Calculated properties

Y$_{3}$Au$_{3}$Sb$_{4}$ (I$\bar{4}$3d) by r²SCAN+rVV10 => formation energy -0.94 eV atom⁻¹
elpasolite K$_{2}$NaInF$_{6}$ by r²SCAN => computed band-gap energy 6.41 eV